DFT results

Crystal	Space group	Functional	Result
Mn5Si2Al	I4/mmm	v2-sregTM	total magnetic moment per atom 0.72 μ_B/atom
monoclinic TaWTiS6	Cm	BEEF-vdW	DOS near EF (about ±0.2 eV) 0.395 states/eV per atom